Relaxed structures from a DFT study of these cases:
- a 2-atom Mg cluster on bare monoclinic HfO2(-111)
- a single Mg adatom on bare monoclinic HfO2(-111)
- a 3-atom Mg cluster on bare monoclinic HfO2(-111)
- a 4-atom Mg cluster on bare monoclinic HfO2(-111)
- a 5-atom Mg cluster on bare monoclinic HfO2(-111)
- a 6-atom Mg cluster on bare monoclinic HfO2(-111)

They can include metastable forms and reference structures, such as a clean host or a free molecule. Learned potentials proposed many of the starting structures, and made any amorphous part.

A slab (Hf36Mg4O72), relaxed in r2SCAN+rVV10 with the first 36 atoms held:
112
Lattice="11.8704 0 0 -4.9449 11.0328 0 0 0 27.3" pbc="T T F"
O 7.924 3.174 2
O 2.319 6.852 2
O -3.286 10.529 2
O 10.59 0.416 2.448
O 4.985 4.093 2.448
O -0.62 7.771 2.448
O 4.385 0.5 2.553
O -1.22 4.177 2.553
O 5.045 7.855 2.553
O 8.164 0.628 2.949
Hf 9.442 2.306 2.904
O 2.559 4.306 2.949
Hf 3.837 5.984 2.904
O -3.046 7.983 2.949
Hf -1.768 9.662 2.904
O 1.771 1.988 3.136
O 8.036 5.665 3.136
O 2.431 9.343 3.136
Hf 3.79 2.556 3.16
Hf -1.815 6.234 3.16
Hf 4.451 9.911 3.16
Hf 6.25 0.095 3.445
Hf 0.579 0.316 3.425
Hf 0.645 3.772 3.445
Hf 6.844 3.994 3.425
Hf 6.91 7.45 3.445
Hf 1.239 7.671 3.425
O 5.826 2.098 3.943
O 0.221 5.776 3.943
O 6.486 9.454 3.943
O -0.571 2.208 4.154
O 5.695 5.886 4.154
O 0.09 9.564 4.154
O 8.513 3.06 4.492
O 2.908 6.738 4.492
O -2.697 10.416 4.492
O 3.737 2.875 5.13
O -1.877 6.574 5.137
O 4.388 10.245 5.126
O 6.634 0.186 5.5
O 1.03 3.85 5.498
O 7.292 7.503 5.501
O 0.228 0.272 5.727
O 6.505 3.942 5.729
O 0.887 7.621 5.735
Hf 5.488 2.016 6.033
Hf -0.131 5.712 6.031
Hf 6.155 9.382 6.052
O 4.22 0.428 6.24
O -1.387 4.106 6.197
O 4.888 7.779 6.247
Hf -0.292 2.236 6.268
Hf 5.979 5.911 6.271
Hf 0.381 9.604 6.294
Hf 8.545 3.532 6.488
O 4.019 5.351 6.525
Hf 2.926 7.22 6.49
Hf -2.68 10.843 6.502
O 9.639 1.687 6.574
O -1.556 9.017 6.566
Hf 8.381 0.069 6.748
Hf 2.774 3.771 6.718
Hf -2.848 7.458 6.769
O 1.774 1.816 7.046
O 2.419 9.197 7.048
O 8.032 5.511 7.085
O -3.974 9.273 7.234
O 7.227 1.924 7.29
O 1.605 5.599 7.272
O 4.544 2.933 7.63
O 5.159 10.278 7.614
O -1.092 6.554 7.657
O -0.233 2.729 8.29
O 5.958 6.222 8.309
O 0.381 10.04 8.311
O 8.843 3.575 8.626
O 3.21 7.212 8.596
O -2.392 10.908 8.669
O 2.424 3.679 8.797
O -3.187 7.36 8.867
O 3.09 11.026 8.86
Hf 1.491 1.744 9.22
Hf 7.618 2.002 9.343
Hf 7.711 5.431 9.304
Hf 1.993 5.657 9.329
Hf 2.012 9.138 9.368
O 6.265 8.753 9.528
Hf -3.615 9.357 9.504
O 0.167 0.133 9.558
Hf 4.496 3.269 9.594
Hf -1.127 6.862 9.629
Hf 5.078 10.511 9.635
O 6.534 3.8 9.736
O 0.894 7.424 9.674
O 5.704 1.492 9.812
Hf 5.004 7.151 9.793
Hf -1.185 3.419 9.876
O 0.109 5.077 9.887
Hf -0.539 10.883 9.923
O 9.476 1.623 10.238
O 3.856 5.274 10.228
O -1.57 8.85 10.197
O 3.295 1.77 10.257
O -2.344 5.319 10.341
O 3.894 8.966 10.32
O 0.329 2.41 10.819
O 6.608 6.372 10.828
O 1.006 9.998 10.798
Mg 0.313 0.61 11.767
Mg 7.397 7.599 12.124
Mg -2.268 9.451 12.243
Mg 7.353 9.864 14.104

A slab (Hf36Mg4O72), relaxed in r2SCAN+rVV10 with the first 36 atoms held:
112
Lattice="11.8704 0 0 -4.9449 11.0328 0 0 0 27.3" pbc="T T F"
O 7.924 3.174 2
O 2.319 6.852 2
O -3.286 10.529 2
O 10.59 0.416 2.448
O 4.985 4.093 2.448
O -0.62 7.771 2.448
O 4.385 0.5 2.553
O -1.22 4.177 2.553
O 5.045 7.855 2.553
O 8.164 0.628 2.949
Hf 9.442 2.306 2.904
O 2.559 4.306 2.949
Hf 3.837 5.984 2.904
O -3.046 7.983 2.949
Hf -1.768 9.662 2.904
O 1.771 1.988 3.136
O 8.036 5.665 3.136
O 2.431 9.343 3.136
Hf 3.79 2.556 3.16
Hf -1.815 6.234 3.16
Hf 4.451 9.911 3.16
Hf 6.25 0.095 3.445
Hf 0.579 0.316 3.425
Hf 0.645 3.772 3.445
Hf 6.844 3.994 3.425
Hf 6.91 7.45 3.445
Hf 1.239 7.671 3.425
O 5.826 2.098 3.943
O 0.221 5.776 3.943
O 6.486 9.454 3.943
O -0.571 2.208 4.154
O 5.695 5.886 4.154
O 0.09 9.564 4.154
O 8.513 3.06 4.492
O 2.908 6.738 4.492
O -2.697 10.416 4.492
O 3.729 2.905 5.137
O -1.879 6.566 5.131
O 4.397 10.23 5.133
O 6.637 0.173 5.497
O 1.028 3.831 5.501
O 7.3 7.538 5.5
O 0.235 0.259 5.733
O 6.493 3.944 5.735
O 0.888 7.627 5.725
Hf 5.471 2.034 6.03
Hf 6.148 9.365 6.037
Hf -0.112 5.708 6.061
O 4.212 0.432 6.192
O 4.873 7.782 6.227
Hf -0.287 2.236 6.27
O -1.38 4.099 6.251
Hf 5.989 5.93 6.283
Hf 0.368 9.594 6.265
O 9.626 1.669 6.524
Hf 8.533 3.534 6.49
Hf 2.921 7.166 6.506
Hf -2.671 10.883 6.483
O 4.055 5.346 6.573
O -1.573 9.048 6.567
Hf 8.38 0.088 6.722
Hf 2.753 3.787 6.77
Hf -2.817 7.423 6.763
O 2.432 9.175 7.048
O 1.768 1.838 7.068
O 8.028 5.515 7.058
O 7.208 1.917 7.276
O 1.628 5.597 7.251
O -3.985 9.271 7.3
O -1.094 6.611 7.62
O 5.198 10.273 7.638
O 4.501 2.879 7.651
O -0.313 2.535 8.308
O 6.019 6.42 8.292
O 0.42 10.089 8.28
O 8.826 3.522 8.596
O -2.378 10.935 8.616
O 3.182 7.244 8.669
O 3.085 11.026 8.811
O 2.395 3.673 8.87
O -3.16 7.343 8.884
Hf 2.137 9.106 9.221
Hf 1.44 1.741 9.283
Hf 7.597 1.98 9.33
Hf 7.635 5.452 9.354
Hf -3.597 9.354 9.353
O -0.002 5.063 9.534
Hf 2.007 5.669 9.533
Hf 4.468 3.212 9.616
O 6.493 3.758 9.637
O 0.83 7.5 9.623
Hf 5.148 10.592 9.608
O 0.256 0.107 9.729
Hf -1.183 6.802 9.679
Hf -1.259 3.454 9.808
O 6.361 8.832 9.825
Hf -0.547 10.817 9.85
O 5.705 1.428 9.871
Hf 5.069 7.153 9.896
O 4.039 5.216 10.065
O 9.46 1.582 10.234
O 3.255 1.656 10.339
O 9.486 5.262 10.334
O -1.731 9.017 10.255
O 3.938 9.082 10.281
O 0.35 2.642 10.811
O 6.6 6.288 10.789
O 0.976 9.85 10.806
Mg 0.712 8.147 11.734
Mg 1.096 3.803 12.168
Mg 2.597 6.187 12.899
Mg -0.257 6.052 13.452

A slab (Hf36Mg4O72), relaxed in r2SCAN+rVV10 with the first 36 atoms held:
112
Lattice="11.8704 0 0 -4.9449 11.0328 0 0 0 27.3" pbc="T T F"
O 7.924 3.174 2
O 2.319 6.852 2
O -3.286 10.529 2
O 10.59 0.416 2.448
O 4.985 4.093 2.448
O -0.62 7.771 2.448
O 4.385 0.5 2.553
O -1.22 4.177 2.553
O 5.045 7.855 2.553
O 8.164 0.628 2.949
Hf 9.442 2.306 2.904
O 2.559 4.306 2.949
Hf 3.837 5.984 2.904
O -3.046 7.983 2.949
Hf -1.768 9.662 2.904
O 1.771 1.988 3.136
O 8.036 5.665 3.136
O 2.431 9.343 3.136
Hf 3.79 2.556 3.16
Hf -1.815 6.234 3.16
Hf 4.451 9.911 3.16
Hf 6.25 0.095 3.445
Hf 0.579 0.316 3.425
Hf 0.645 3.772 3.445
Hf 6.844 3.994 3.425
Hf 6.91 7.45 3.445
Hf 1.239 7.671 3.425
O 5.826 2.098 3.943
O 0.221 5.776 3.943
O 6.486 9.454 3.943
O -0.571 2.208 4.154
O 5.695 5.886 4.154
O 0.09 9.564 4.154
O 8.513 3.06 4.492
O 2.908 6.738 4.492
O -2.697 10.416 4.492
O 3.734 2.898 5.125
O -1.87 6.557 5.131
O 4.393 10.256 5.136
O 6.636 0.166 5.504
O 1.035 3.86 5.505
O 7.296 7.536 5.498
O 0.229 0.267 5.747
O 6.494 3.95 5.725
O 0.888 7.614 5.727
Hf -0.116 5.692 6.032
Hf 6.133 9.392 6.039
Hf 5.489 2.032 6.057
O 4.218 0.421 6.215
O -1.388 4.107 6.225
O 4.875 7.783 6.182
Hf -0.279 2.257 6.308
Hf 5.977 5.917 6.268
Hf 0.366 9.596 6.255
Hf 8.531 3.506 6.497
Hf 2.942 7.204 6.475
O -1.583 9.023 6.539
Hf -2.675 10.886 6.492
O 9.654 1.669 6.565
O 4.042 5.364 6.583
Hf -2.838 7.445 6.724
Hf 8.373 0.11 6.761
Hf 2.797 3.744 6.756
O 8.029 5.508 7.036
O 2.413 9.186 7.032
O 1.782 1.831 7.051
O 7.24 1.928 7.263
O 1.627 5.604 7.287
O -4.005 9.276 7.289
O 4.501 2.892 7.62
O -1.081 6.582 7.635
O 5.153 10.211 7.668
O -0.242 2.693 8.315
O 6.024 6.425 8.294
O 0.352 9.964 8.295
O 8.837 3.594 8.641
O 3.253 7.292 8.617
O -2.387 10.886 8.613
O -3.193 7.363 8.81
O 3.05 11.017 8.842
O 2.436 3.67 8.867
Hf 7.738 5.411 9.222
Hf 2.092 9.077 9.196
Hf 1.402 1.747 9.289
Hf 1.992 5.678 9.335
Hf -3.626 9.337 9.346
Hf 7.602 2.014 9.448
O 6.422 3.809 9.449
Hf -1.129 6.938 9.596
O 0.894 7.476 9.627
O 0.226 0.078 9.66
O 5.636 1.412 9.662
Hf 4.411 3.153 9.694
Hf 5.12 10.577 9.651
Hf -1.252 3.546 9.932
O 0.104 5.171 9.894
Hf 5.073 7.084 9.884
O 6.324 8.771 9.911
Hf -0.549 10.813 9.857
O 9.667 1.543 9.97
O 3.821 5.358 10.245
O -1.744 8.946 10.238
O 3.231 1.584 10.333
O -2.324 5.438 10.259
O 3.791 9.07 10.464
O 0.439 2.623 10.809
O 6.564 6.058 10.816
O 1.071 9.964 10.797
Mg 6.428 4.21 11.723
Mg 2.667 10.421 11.842
Mg 8.919 2.032 12.209
Mg -0.061 2.033 12.592

A slab (Hf36Mg4O72), relaxed in r2SCAN+rVV10 with the first 36 atoms held:
112
Lattice="11.8704 0 0 -4.9449 11.0328 0 0 0 27.3" pbc="T T F"
O 7.924 3.174 2
O 2.319 6.852 2
O -3.286 10.529 2
O 10.59 0.416 2.448
O 4.985 4.093 2.448
O -0.62 7.771 2.448
O 4.385 0.5 2.553
O -1.22 4.177 2.553
O 5.045 7.855 2.553
O 8.164 0.628 2.949
Hf 9.442 2.306 2.904
O 2.559 4.306 2.949
Hf 3.837 5.984 2.904
O -3.046 7.983 2.949
Hf -1.768 9.662 2.904
O 1.771 1.988 3.136
O 8.036 5.665 3.136
O 2.431 9.343 3.136
Hf 3.79 2.556 3.16
Hf -1.815 6.234 3.16
Hf 4.451 9.911 3.16
Hf 6.25 0.095 3.445
Hf 0.579 0.316 3.425
Hf 0.645 3.772 3.445
Hf 6.844 3.994 3.425
Hf 6.91 7.45 3.445
Hf 1.239 7.671 3.425
O 5.826 2.098 3.943
O 0.221 5.776 3.943
O 6.486 9.454 3.943
O -0.571 2.208 4.154
O 5.695 5.886 4.154
O 0.09 9.564 4.154
O 8.513 3.06 4.492
O 2.908 6.738 4.492
O -2.697 10.416 4.492
O 3.729 2.904 5.136
O -1.872 6.572 5.13
O 4.397 10.239 5.13
O 6.636 0.179 5.498
O 1.034 3.844 5.507
O 7.302 7.537 5.502
O 0.23 0.262 5.728
O 6.493 3.949 5.739
O 0.888 7.626 5.727
Hf 5.471 2.037 6.035
Hf 6.149 9.368 6.033
Hf -0.112 5.707 6.058
O 4.211 0.429 6.182
O -1.385 4.1 6.213
O 4.872 7.787 6.212
Hf -0.289 2.241 6.263
Hf 5.982 5.937 6.301
Hf 0.371 9.597 6.269
O 9.633 1.671 6.547
Hf 8.536 3.535 6.485
Hf 2.922 7.188 6.497
Hf -2.668 10.884 6.478
O 4.048 5.352 6.573
O -1.566 9.037 6.579
Hf 8.373 0.089 6.723
Hf 2.768 3.785 6.773
Hf -2.813 7.423 6.757
O 2.422 9.187 7.044
O 1.757 1.831 7.054
O 8.038 5.511 7.054
O 7.213 1.926 7.276
O 1.633 5.607 7.276
O -3.985 9.272 7.287
O -1.103 6.563 7.633
O 5.19 10.259 7.636
O 4.499 2.865 7.656
O -0.293 2.629 8.298
O 6.038 6.422 8.302
O 0.419 10.11 8.284
O 8.832 3.549 8.601
O 3.23 7.287 8.642
O -2.378 10.943 8.601
O 8.027 0.012 8.806
O 2.384 3.66 8.861
O -3.167 7.352 8.873
Hf 1.448 1.733 9.244
Hf 2.113 9.105 9.247
Hf 7.597 1.987 9.331
Hf 7.663 5.439 9.292
Hf -3.612 9.356 9.337
Hf 2.034 5.697 9.461
O 0.822 7.494 9.502
Hf 4.467 3.201 9.645
O 6.508 3.763 9.641
Hf 5.141 10.622 9.596
O 0.237 0.126 9.654
O 0.047 5.102 9.717
Hf -1.18 6.848 9.689
Hf -1.228 3.473 9.83
O 5.709 1.419 9.878
O 4.094 5.207 9.902
Hf 5.002 7.233 9.903
O 6.367 8.844 9.887
Hf -0.554 10.811 9.856
O 9.475 1.605 10.23
O -1.766 9.034 10.239
O 3.221 1.641 10.346
O 9.489 5.28 10.329
O 3.938 9.129 10.26
O 0.374 2.626 10.82
O 6.624 6.247 10.821
O 0.944 9.808 10.815
Mg 1.587 3.641 11.934
Mg 0.626 8.121 11.865
Mg 5.735 5.314 12.286
Mg 2.992 6.205 12.409

A slab (Hf36Mg4O72), relaxed in r2SCAN+rVV10 with the first 36 atoms held:
112
Lattice="11.8704 0 0 -4.9449 11.0328 0 0 0 27.3" pbc="T T F"
O 7.924 3.174 2
O 2.319 6.852 2
O -3.286 10.529 2
O 10.59 0.416 2.448
O 4.985 4.093 2.448
O -0.62 7.771 2.448
O 4.385 0.5 2.553
O -1.22 4.177 2.553
O 5.045 7.855 2.553
O 8.164 0.628 2.949
Hf 9.442 2.306 2.904
O 2.559 4.306 2.949
Hf 3.837 5.984 2.904
O -3.046 7.983 2.949
Hf -1.768 9.662 2.904
O 1.771 1.988 3.136
O 8.036 5.665 3.136
O 2.431 9.343 3.136
Hf 3.79 2.556 3.16
Hf -1.815 6.234 3.16
Hf 4.451 9.911 3.16
Hf 6.25 0.095 3.445
Hf 0.579 0.316 3.425
Hf 0.645 3.772 3.445
Hf 6.844 3.994 3.425
Hf 6.91 7.45 3.445
Hf 1.239 7.671 3.425
O 5.826 2.098 3.943
O 0.221 5.776 3.943
O 6.486 9.454 3.943
O -0.571 2.208 4.154
O 5.695 5.886 4.154
O 0.09 9.564 4.154
O 8.513 3.06 4.492
O 2.908 6.738 4.492
O -2.697 10.416 4.492
O 3.738 2.879 5.129
O -1.876 6.578 5.137
O 4.388 10.25 5.124
O 6.636 0.186 5.499
O 1.032 3.851 5.497
O 7.294 7.505 5.501
O 0.227 0.273 5.726
O 6.506 3.944 5.73
O 0.886 7.623 5.734
Hf 5.49 2.014 6.032
Hf -0.129 5.71 6.031
Hf 6.155 9.382 6.051
O 4.217 0.43 6.227
O -1.389 4.108 6.187
O 4.884 7.781 6.235
Hf -0.29 2.236 6.267
Hf 5.98 5.912 6.269
Hf 0.382 9.605 6.291
Hf 8.546 3.537 6.489
O 4.024 5.351 6.532
Hf 2.926 7.224 6.49
Hf -2.68 10.848 6.501
O 9.644 1.688 6.58
O -1.551 9.018 6.572
Hf 8.383 0.072 6.747
Hf 2.774 3.774 6.716
Hf -2.847 7.46 6.766
O 1.775 1.817 7.045
O 2.42 9.198 7.049
O 8.036 5.513 7.085
O -3.974 9.275 7.233
O 7.228 1.927 7.29
O 1.605 5.6 7.272
O 4.545 2.928 7.63
O 5.156 10.27 7.612
O -1.092 6.548 7.657
O -0.227 2.748 8.287
O 5.964 6.243 8.303
O 0.388 10.065 8.306
O 8.852 3.575 8.623
O 3.217 7.211 8.592
O -2.38 10.908 8.664
O 2.426 3.683 8.796
O -3.18 7.369 8.866
O 3.094 11.031 8.86
Hf 1.495 1.746 9.221
Hf 7.627 2.007 9.341
Hf 7.716 5.439 9.307
Hf 1.996 5.657 9.327
Hf 2.018 9.142 9.365
O 0.167 0.138 9.526
O 6.27 8.76 9.542
Hf -3.61 9.366 9.494
Hf 4.5 3.275 9.592
Hf -1.123 6.865 9.627
Hf 5.082 10.517 9.637
O 6.535 3.812 9.717
O 0.893 7.432 9.65
O 5.715 1.503 9.831
Hf 5.006 7.155 9.788
Hf -1.179 3.421 9.875
O 0.118 5.084 9.904
Hf -0.528 10.896 9.915
O 9.48 1.628 10.238
O 3.862 5.274 10.224
O -1.566 8.853 10.208
O 3.301 1.774 10.251
O -2.34 5.322 10.335
O 3.893 8.97 10.318
O 0.335 2.402 10.814
O 6.611 6.378 10.826
O 1.009 9.998 10.794
Mg 0.331 0.588 11.769
Mg 7.364 7.653 12.108
Mg -2.246 9.421 12.211
Mg -4.419 9.885 14.134

A slab (Hf36Mg4O72), relaxed in r2SCAN+rVV10 with the first 36 atoms held:
112
Lattice="11.8704 0 0 -4.9449 11.0328 0 0 0 27.3" pbc="T T F"
O 7.924 3.174 2
O 2.319 6.852 2
O -3.286 10.529 2
O 10.59 0.416 2.448
O 4.985 4.093 2.448
O -0.62 7.771 2.448
O 4.385 0.5 2.553
O -1.22 4.177 2.553
O 5.045 7.855 2.553
O 8.164 0.628 2.949
Hf 9.442 2.306 2.904
O 2.559 4.306 2.949
Hf 3.837 5.984 2.904
O -3.046 7.983 2.949
Hf -1.768 9.662 2.904
O 1.771 1.988 3.136
O 8.036 5.665 3.136
O 2.431 9.343 3.136
Hf 3.79 2.556 3.16
Hf -1.815 6.234 3.16
Hf 4.451 9.911 3.16
Hf 6.25 0.095 3.445
Hf 0.579 0.316 3.425
Hf 0.645 3.772 3.445
Hf 6.844 3.994 3.425
Hf 6.91 7.45 3.445
Hf 1.239 7.671 3.425
O 5.826 2.098 3.943
O 0.221 5.776 3.943
O 6.486 9.454 3.943
O -0.571 2.208 4.154
O 5.695 5.886 4.154
O 0.09 9.564 4.154
O 8.513 3.06 4.492
O 2.908 6.738 4.492
O -2.697 10.416 4.492
O 3.741 2.89 5.124
O -1.872 6.566 5.133
O 4.386 10.253 5.137
O 6.638 0.163 5.5
O 1.032 3.859 5.495
O 7.295 7.533 5.506
O 0.232 0.267 5.737
O 6.491 3.943 5.736
O 0.888 7.618 5.727
Hf 5.516 2.014 6.042
Hf -0.129 5.696 6.032
Hf 6.126 9.396 6.048
O 4.221 0.424 6.217
O -1.394 4.108 6.22
O 4.878 7.78 6.209
Hf -0.287 2.252 6.287
Hf 5.988 5.914 6.281
Hf 0.365 9.594 6.255
Hf 8.522 3.511 6.52
Hf 2.941 7.202 6.477
Hf -2.673 10.88 6.481
O 9.656 1.677 6.564
O 4.036 5.351 6.565
O -1.581 9.024 6.555
Hf 2.777 3.755 6.72
Hf -2.849 7.431 6.746
Hf 8.386 0.113 6.779
O 1.787 1.829 7.035
O 2.411 9.188 7.047
O 8.031 5.505 7.061
O 7.237 1.915 7.269
O 1.618 5.598 7.274
O -3.998 9.289 7.295
O 4.506 2.883 7.619
O -1.084 6.581 7.639
O 5.17 10.248 7.656
O -0.204 2.728 8.283
O 5.989 6.342 8.301
O 0.356 9.998 8.293
O 3.216 7.26 8.607
O -2.419 10.926 8.622
O 8.843 3.566 8.665
O 2.443 3.67 8.823
O -3.19 7.367 8.832
O 3.067 11.012 8.874
Hf 2.078 9.064 9.203
Hf 1.453 1.78 9.26
Hf 2.003 5.667 9.322
Hf 7.683 5.425 9.352
Hf -3.622 9.352 9.353
Hf 7.664 1.991 9.523
Hf 4.488 3.199 9.584
O 6.461 3.773 9.569
Hf -1.14 6.933 9.601
O 0.886 7.467 9.646
O 5.669 1.43 9.732
Hf 5.077 10.517 9.702
O 0.108 5.159 9.834
O 6.301 8.79 9.751
O 0.295 0.103 9.919
O 9.812 1.523 9.936
Hf -1.23 3.543 9.875
Hf 5.08 7.09 9.898
Hf -0.54 10.831 9.852
O 3.863 5.274 10.215
O -1.739 8.97 10.229
O 3.269 1.657 10.311
O -2.309 5.425 10.289
O 3.773 9.002 10.432
O 0.413 2.627 10.788
O 6.601 6.255 10.787
O 1.039 9.956 10.798
Mg -0.367 1.134 11.734
Mg 2.558 10.337 11.969
Mg 8.709 2.067 12.428
Mg 4.894 10.578 13.57

A slab (Hf36Mg4O72), relaxed in PBEsol with the first 36 atoms held:
112
Lattice="11.8704 0 0 -4.9449 11.0328 0 0 0 27.3" pbc="T T F"
O 7.924 3.174 2
O 2.319 6.852 2
O -3.286 10.529 2
O 10.59 0.416 2.448
O 4.985 4.093 2.448
O -0.62 7.771 2.448
O 4.385 0.5 2.553
O -1.22 4.177 2.553
O 5.045 7.855 2.553
O 8.164 0.628 2.949
Hf 9.442 2.306 2.904
O 2.559 4.306 2.949
Hf 3.837 5.984 2.904
O -3.046 7.983 2.949
Hf -1.768 9.662 2.904
O 1.771 1.988 3.136
O 8.036 5.665 3.136
O 2.431 9.343 3.136
Hf 3.79 2.556 3.16
Hf -1.815 6.234 3.16
Hf 4.451 9.911 3.16
Hf 6.25 0.095 3.445
Hf 0.579 0.316 3.425
Hf 0.645 3.772 3.445
Hf 6.844 3.994 3.425
Hf 6.91 7.45 3.445
Hf 1.239 7.671 3.425
O 5.826 2.098 3.943
O 0.221 5.776 3.943
O 6.486 9.454 3.943
O -0.571 2.208 4.154
O 5.695 5.886 4.154
O 0.09 9.564 4.154
O 8.513 3.06 4.492
O 2.908 6.738 4.492
O -2.697 10.416 4.492
O 3.731 2.89 5.13
O -1.87 6.559 5.13
O 4.388 10.254 5.133
O 6.635 0.167 5.503
O 1.035 3.859 5.499
O 7.293 7.535 5.498
O 0.233 0.27 5.737
O 6.493 3.946 5.722
O 0.89 7.614 5.725
Hf 5.492 2.021 6.047
Hf -0.122 5.685 6.027
Hf 6.128 9.389 6.032
O 4.218 0.42 6.212
O -1.397 4.107 6.209
O 4.869 7.78 6.188
Hf -0.28 2.26 6.297
Hf 5.979 5.919 6.269
Hf 0.372 9.597 6.259
Hf 8.518 3.506 6.497
Hf 2.931 7.199 6.476
O -1.577 9.025 6.55
Hf -2.679 10.887 6.491
O 9.656 1.678 6.572
O 4.038 5.356 6.578
Hf -2.839 7.444 6.73
Hf 8.381 0.11 6.774
Hf 2.787 3.744 6.76
O 8.019 5.509 7.048
O 2.409 9.184 7.047
O 1.769 1.831 7.062
O 7.24 1.923 7.263
O 1.621 5.59 7.285
O -3.996 9.279 7.278
O 4.503 2.885 7.626
O -1.081 6.578 7.631
O 5.159 10.224 7.644
O -0.217 2.761 8.293
O 6.017 6.419 8.287
O 0.36 9.986 8.295
O 8.836 3.61 8.637
O 3.225 7.263 8.601
O -2.384 10.905 8.613
O -3.188 7.362 8.81
O 2.443 3.673 8.873
O 3.043 11.01 8.855
Hf 2.096 9.076 9.224
Hf 1.39 1.76 9.308
Hf 7.707 5.413 9.257
Hf 1.996 5.678 9.336
Hf -3.608 9.343 9.33
Hf 7.646 2.017 9.454
O 6.43 3.8 9.488
Hf -1.132 6.941 9.59
O 0.891 7.475 9.646
O 0.247 0.079 9.688
O 5.649 1.427 9.71
Hf 4.434 3.16 9.664
Hf 5.118 10.541 9.654
Hf -0.55 10.825 9.842
O 9.724 1.529 9.87
Hf -1.259 3.562 9.881
O 0.104 5.168 9.893
Hf 5.049 7.131 9.853
O 6.354 8.773 9.863
O 3.839 5.353 10.247
O -1.735 8.952 10.228
O 3.229 1.609 10.325
O -2.327 5.445 10.261
O 3.853 9 10.364
O 0.313 2.555 10.823
O 6.542 6.143 10.817
O 1.058 9.979 10.806
Mg 2.485 10.895 11.809
Mg 6.101 4.533 11.965
Mg 11.089 1.431 12.055
Mg 8.446 2.601 12.38

A slab (Hf36Mg4O72), relaxed in rev-vdW-DF2 with the first 36 atoms held:
112
Lattice="11.8704 0 0 -4.9449 11.0328 0 0 0 27.3" pbc="T T F"
O 7.924 3.174 2
O 2.319 6.852 2
O -3.286 10.529 2
O 10.59 0.416 2.448
O 4.985 4.093 2.448
O -0.62 7.771 2.448
O 4.385 0.5 2.553
O -1.22 4.177 2.553
O 5.045 7.855 2.553
O 8.164 0.628 2.949
Hf 9.442 2.306 2.904
O 2.559 4.306 2.949
Hf 3.837 5.984 2.904
O -3.046 7.983 2.949
Hf -1.768 9.662 2.904
O 1.771 1.988 3.136
O 8.036 5.665 3.136
O 2.431 9.343 3.136
Hf 3.79 2.556 3.16
Hf -1.815 6.234 3.16
Hf 4.451 9.911 3.16
Hf 6.25 0.095 3.445
Hf 0.579 0.316 3.425
Hf 0.645 3.772 3.445
Hf 6.844 3.994 3.425
Hf 6.91 7.45 3.445
Hf 1.239 7.671 3.425
O 5.826 2.098 3.943
O 0.221 5.776 3.943
O 6.486 9.454 3.943
O -0.571 2.208 4.154
O 5.695 5.886 4.154
O 0.09 9.564 4.154
O 8.513 3.06 4.492
O 2.908 6.738 4.492
O -2.697 10.416 4.492
O 3.728 2.895 5.143
O -1.874 6.561 5.145
O 4.386 10.258 5.15
O 6.641 0.169 5.518
O 1.039 3.859 5.514
O 7.299 7.538 5.51
O 6.49 3.946 5.744
O 0.887 7.614 5.747
O 0.227 0.267 5.757
Hf -0.12 5.688 6.047
Hf 6.132 9.389 6.047
Hf 5.488 2.027 6.072
O 4.213 0.418 6.224
O -1.398 4.105 6.23
O 4.867 7.782 6.201
Hf -0.281 2.26 6.323
Hf 5.979 5.921 6.294
Hf 0.371 9.598 6.284
Hf 8.517 3.504 6.518
Hf 2.929 7.198 6.499
Hf -2.682 10.882 6.509
O 9.653 1.668 6.596
O 4.041 5.353 6.608
O -1.578 9.02 6.575
Hf 8.369 0.102 6.799
Hf 2.791 3.736 6.79
Hf -2.84 7.434 6.758
O 1.765 1.829 7.09
O 8.019 5.507 7.078
O 2.411 9.184 7.081
O 7.232 1.921 7.308
O 1.614 5.587 7.322
O -4.005 9.273 7.316
O 4.497 2.862 7.67
O -1.077 6.567 7.674
O 5.162 10.21 7.691
O -0.235 2.739 8.345
O 6.017 6.438 8.328
O 0.362 9.998 8.335
O 3.229 7.265 8.636
O -2.377 10.905 8.643
O 8.85 3.605 8.67
O 2.44 3.669 8.917
O -3.185 7.357 8.855
O 3.043 11.011 8.899
Hf 7.704 5.411 9.31
Hf 2.103 9.086 9.288
Hf 1.396 1.758 9.353
Hf 1.99 5.676 9.383
Hf -3.61 9.337 9.382
Hf 7.638 2.019 9.503
O 6.418 3.803 9.488
Hf -1.134 6.933 9.647
O 0.241 0.083 9.714
Hf 4.431 3.168 9.743
O 0.889 7.479 9.702
Hf 5.128 10.552 9.681
O 5.657 1.426 9.811
O 0.097 5.158 9.945
Hf 5.047 7.128 9.917
Hf -0.567 10.821 9.895
O 9.692 1.519 9.979
Hf -1.271 3.541 9.951
O 6.37 8.773 9.961
O -2.334 5.437 10.336
O 3.824 5.357 10.315
O -1.744 8.957 10.302
O 3.221 1.599 10.405
O 3.874 8.998 10.416
O 0.361 2.58 10.895
O 6.541 6.117 10.885
O 1.037 9.966 10.878
Mg 2.306 10.918 12.034
Mg 6.128 4.487 12.06
Mg 8.604 2.503 12.415
Mg -0.409 1.835 12.55
